At the DFT (LDA) level, SrAlSn (space group P6_3mc, No. 186) shows a bulk modulus of 45 GPa. According to DFT-r2SCAN, Ti2Nb3Cu2 (space group I4/mmm) has a bulk modulus of 154 GPa. At the r2SCAN+rVV10 level, Hf2Te3 (space group R-3, No. 148) shows a bulk modulus of 62 GPa. At the r2SCAN+rVV10 level, BaPdO3 (space group P6_3/mmc, No. 194) shows a bulk modulus of 122 GPa. According to DFT-r2SCAN, AgBO2 (space group Cc) has a bulk modulus of 25 GPa. According to r2SCAN+U, Li6CuV2O6F3 (space group P-1, No. 2) has a bulk modulus of 106 GPa. At the r2SCAN+rVV10 level, Ag2Mg5Cd3I18 (space group P321) shows a bulk modulus of 22 GPa. At the r2SCAN+rVV10 level, Cs2Ag2Cu2TaVTe8 (space group P2_1, No. 4) shows a bulk modulus of 19 GPa. According to r2SCAN+rVV10, NaSnN (space group P6_3mc, No. 186) has a bulk modulus of 61 GPa. At the DFT-r2SCAN level, Ru2ZrGe (space group Fm-3m, No. 225) shows a bulk modulus of 223 GPa. According to DFT-r2SCAN, Li3Mn5Ni5Ge5 (space group I-4m2, No. 119) has a bulk modulus of 111 GPa. At the r2SCAN+rVV10 level, Na3AsTe3 (space group P2_13, No. 198) shows a bulk modulus of 18 GPa.